Within r²SCAN+rVV10, quasi-harmonic to first order, InAl4N5 (P21) is found to have a r2SCAN-calculated average linear thermal expansivity at T = 300 K of 3.3 ×10⁻⁶ K⁻¹, a r2SCAN average linear TEC in the range 300–1000 K of 5.1 ×10⁻⁶ K⁻¹, an average Grüneisen parameter at 300 K (r2SCAN) of 0.82 and an αV BT (300 K, r²SCAN) of 1.92 MPa/K.

Within Boltzmann equation in r²SCAN+rVV10, with Zn's mass set to 24.3, ordered Mg0.5Zn0.5S (P-4m2) (temperature: 300, grain: 20, mass of: Zn, mass: 24.3) is found to have a r2SCAN Boltzmann-transport lattice thermal conductivity κ_lat at 300 K, averaged over x, y and z, with the mass of one element artificially changed of 34.03 W m⁻¹ K⁻¹, a lattice thermal conductivity along the most conductive direction at 300 K (BTE, r2SCAN, atomic mass of one element changed) of 35.43 W m⁻¹ K⁻¹, a r2SCAN BTE phonon thermal conductivity κph in the direction of poorest heat conduction at 300 K, with one element assigned a different mass of 31.23 W m⁻¹ K⁻¹, a ratio of maximum to minimum directional lattice thermal conductivity at 300 K from the Boltzmann transport equation with r2SCAN and an altered atomic mass for one element of 1.13, a κ_lat (avg., isotopically pure, 300 K, r2SCAN-BTE, mass of one element modified) of 35.75 W m⁻¹ K⁻¹ and a mean relative phonon linewidth at 300 K (BTE, r2SCAN, one element's mass changed) of 0.68 %.

Within r²SCANh, ordered ZnSe0.875S0.125 (F-43m) is found to have a computed energy gap including spin-orbit interaction of 2.40 eV, a mass density of 5.15 g/cc and a decomposition energy (negative if stable) of 5 meV atom⁻¹.

Within r2SCAN meta-GGA, Li2Si2O5(010) (Imm2) is found to have a surface energy per unit area of 0.6 J/m2.

Within r2SCAN meta-GGA, LuBO3 (P-62c) is found to have a mass density of 6.34 g/cc, a decomposition energy (negative if stable) of 73 meV atom⁻¹ and a cohesion energy of 7.07 eV/atom. Measurements on LuBO3 (phase not stated) find a density of 6.9 g/cm³.

Within Boltzmann equation in r²SCAN, Ca7Si2Bi2 (R-3m) (temperature: 300) is found to have a r2SCAN BTE lattice thermal conductivity at 300 K, averaged over x, y and z of 1.69 W m⁻¹ K⁻¹, a lattice thermal conductivity along the least conductive direction at 300 K (BTE, r2SCAN) of 1.28 W m⁻¹ K⁻¹, a ratio of maximum to minimum directional lattice thermal conductivity at 300 K from the Boltzmann transport equation with the r2SCAN functional of 1.48, a mean ratio of phonon line width to phonon frequency at 300 K (DFT-BTE, r2SCAN) of 2.60 % and a r2SCAN BTE coherent share of κ_lat at 300 K of 12.10 %.

Within r²SCAN+rVV10, LiAsSeS (Cc) is found to have a formation energy from the elements of -0.7 eV/atom.

Within r2SCAN meta-GGA, Zr4Nb4C3N5 (P4mm) is found to have a formation energy from the elements of -1.3 eV/atom.